Calculated properties

| crystal | symmetry | theory | C_abs/V of a small sphere in water (400–700 nm) [μm²/μm³] | C_abs/V of a small sphere in water (700–1350 nm) [μm²/μm³] |
|---|---|---|---|---|
| MgHf2Ti3N6 | C2/m | r2SCAN | 33 | 6.4 |